Calculated properties

## strontium ruthenium oxide SrRuO$_{3}$ (C222$_{1}$, No. 20), point defect Vac$_\text{Sr}^{0}$ (10-fold site), 40-atom supercell, referenced to the pure elements
hybrid DFT (HSE06) results
remark: doubtful: it includes the strain energy of another functional's geometry
E$_{form}$: 6.83 eV

## WCr3 (Fm-3m), neutral Cr vacancy (next to 8 Cr), 32-atom cell, W-rich
DFT (r2SCAN) results
remark: doubtful: a missing or small moment may come from starting with too little spin, or none
E$_{form}$: 3.70 eV

## In$_{2}$ZnPdPt$_{2}$Ti$_{3}$ (Amm2, No. 38), point defect C$_\text{i}^{0}$, 27-atom supercell, referenced to the pure elements
PET-OMat-S (machine-learned potential) results
remark: doubtful: it relaxed to a cell whose proportions differ from the given one's by over 8%
E$_{form}$: 1.00 eV

## Hg$_{3}$Cd$_{5}$Se$_{6}$Te$_{2}$ (P1, No. 1), point defect Vac$_\text{Se}^{0}$ (site 1 of 6), 32-atom supercell, referenced to the pure elements
TPSS results
remark: doubtful: it includes the strain energy of another functional's geometry
E$_{form}$: 1.53 eV

## cesium scandium copper telluride CsSc$_{3}$Cu$_{2}$Te$_{6}$ (C2/m, No. 12), point defect Vac$_\text{Sc}^{0}$ (7-fold site), 36-atom supercell, referenced to the pure elements
DFT (r2SCAN) results
remark: doubtful
E$_{form}$: 4.70 eV

## lanthanum osmium boride LaOs$_{2}$B$_{2}$ (Fddd, No. 70), point defect Xe$_\text{i}^{0}$, 30-atom supercell, referenced to the pure elements
DFT (PBEsol) results
E$_{form}$: 9.41 eV

## titanium platinum germanide Ti$_{6}$PtGe$_{2}$ (P-62m, No. 189), point defect Pt$_\text{Ti}^{0}$ (6-fold site), 27-atom supercell, referenced to the pure elements
PET-OMAD-S (machine-learned potential) results
E$_{form}$: -0.39 eV

## Al$_{3}$NiPtCoZr$_{3}$ (P3, No. 143), point defect O$_\text{i}^{0}$, 27-atom supercell, referenced to the pure elements
TM results
remark: doubtful: it includes the strain energy of another functional's geometry
E$_{form}$: -2.23 eV

## CaYSe2F (P4/nmm), neutral Se vacancy (next to 1 Y), 30-atom cell, from the pure elements
r²SCAN+D3(BJ)-ATM results
E$_{form}$: 2.96 eV

## calcium silver germanide CaAg$_{2}$Ge$_{2}$ (I4/mmm, No. 139), point defect Ge$_\text{Ag}^{0}$, 25-atom supercell, referenced to the pure elements
SevenNet-l3i5 (machine-learned potential) results
E$_{form}$: 0.45 eV

## Hf3IrAu2Al3 (P31m), neutral Hf-on-Au antisite, 27-atom cell, from the pure elements
DFT (r2SCAN) results
E$_{form}$: 3.76 eV

## zirconium aluminum nitride Zr$_{4}$AlN$_{3}$ (P6$_{3}$/mmc, No. 194), point defect Al$_\text{N}^{0}$ (site 2 of 2), 48-atom supercell, referenced to the pure elements
PET-MAD-S 1.6 (machine-learned potential) results
E$_{form}$: 6.67 eV

## LaYAuZn intermetallic (F-43m, No. 216), point defect Au$_\text{Zn}^{0}$, 32-atom supercell, referenced to the pure elements
r²SCAN+SOC results
E$_{form}$: -1.21 eV

## Sc$_{8}$P$_{3}$Te$_{3}$S (R-3m, No. 166), point defect Vac$_\text{P}^{0}$, 30-atom supercell, referenced to the pure elements
r²SCAN+rVV10 results
E$_{form}$: 4.41 eV

## Ca$_{2}$CdSbBi (Cmc2$_{1}$, No. 36), point defect Sb$_\text{Cd}^{0}$, 30-atom supercell, referenced to the pure elements
DFT (r2SCAN) results
E$_{form}$: 1.79 eV

## Zr2Nb2C3 (R3m), neutral C vacancy (site 3 of 3), 28-atom cell, from the pure elements
vdW-DF3-opt1 results
remark: doubtful: it includes the strain energy of another functional's geometry
E$_{form}$: 1.89 eV